Simulation summary

N dopant at the O site of amorphous In-Zn-O with cation ratio In:Zn = 1:1, threefold O site in the pristine host, with Zn at 1.96 Å and In at 2.02 and 2.14 Å | DD-PBE0 (remark: a learned potential made the glass; not checked against measurements, and a related check on crystals missed; one site in one model) | transition level below conduction band (+1/-1) 0.60 eV | transition level above valence band (+1/-1) 2.16 eV
F dopant at the O site of amorphous In-Zn-O with cation ratio In:Zn = 1:5, site: O, original first shell: 3 Zn at 1.96/1.98/2.00 Å + 1 In at 2.23 Å | HSE06 (remark: a learned potential made the glass; not checked against measurements; one site in one model; in a larger cell the conduction band may take its electrons) | transition level below conduction band (+1/-1) -1.10 eV
interstitial O in amorphous In-Ga-Zn oxide (In:Ga:Zn = 1:3:2), at a site where it rests at charge 0 as a peroxide ion, with O bonded to Ga at 1.92 Å, Zn at 2.12 Å, and O bonded to Ga at 1.89 Å, Zn at 2.00 Å | HSE06 (relaxed in HSE06) (remark: a learned potential made the glass; not checked against measurements, and a related check on crystals missed; the RPA puts such levels lower in energy; one site in one model) | transition level below conduction band (0/-2) 1.11 eV
O interstitial in amorphous In-Ga-Zn-O (In:Ga:Zn = 2:1:2), site where the defect of charge 0 relaxes into a peroxide species, one O with Ga and In neighbors at 1.98 and 2.24 Å, its partner with Zn neighbors at 1.95 and 1.99 Å | HISS (remark: a learned potential made the glass; not checked against measurements, and a related check on crystals missed; a single hole may be bound too weakly; one site in one model; a lower form of another sort isn't counted) | transition level below conduction band (0/-1) 0.57 eV | transition level below conduction band (-1/-2) 1.93 eV | transition level above valence band (0/-1) 2.57 eV | transition level above valence band (-1/-2) 1.21 eV
interstitial O in amorphous In-Ga-Zn oxide (In:Ga:Zn = 5:1:3), at a site where it rests at charge 0 as a peroxide ion, with O bonded to Ga at 1.92 Å, In at 2.46 Å, In at 2.61 Å, and O bonded to Zn at 2.11 Å, In at 2.15 Å | HSE06 (remark: a learned potential made the glass; not checked against measurements, and a related check on crystals missed; a single hole may be bound too weakly; one site in one model) | transition level below conduction band (0/-1) 0.60 eV | transition level below conduction band (-1/-2) 0.92 eV | transition level above valence band (0/-1) 1.46 eV | transition level above valence band (-1/-2) 1.13 eV
fluorine incorporated in place of oxygen in an amorphous oxide of In, Ga and Zn in the atomic ratio 3:1:2, on the site of a host O formerly bound to In (2.08 Å), In (2.16 Å), In (2.20 Å) and In (2.28 Å) | HSE06 (relaxed in HSE06) (remark: a learned potential made the glass; not checked against measurements; one site in one model) | transition level below conduction band (+1/-1) -0.58 eV
N_O defect in amorphous InGaZnO4 with a low mass density of 5.24 g cm⁻³, on a fourfold-coordinated O site with Ga (1.86, 1.90 Å) and Zn (2.03, 2.27 Å) neighbors in the defect-free host | HISS (remark: a learned potential made the glass; not checked against measurements, and a related check on crystals missed; a single hole may be bound too weakly; one site in one model) | transition level below conduction band (0/-1) 1.63 eV | transition level above valence band (0/-1) 1.72 eV
oxygen vacancy in amorphous In–Zn–O (In:Zn = 1:3), averaged over 7 sites with 2 In and 2 Zn around the O site | HSE06 (remark: a learned potential made the glass; not checked against measurements; the RPA puts such levels lower in energy; leaves out sites that trap nothing; some of its traps are shallow in r2SCAN, and may ionise in a larger cell) | transition level below conduction band (+2/0) -0.19 eV | transition level below conduction band (+2/0, with both charges kept at one site) -0.12 eV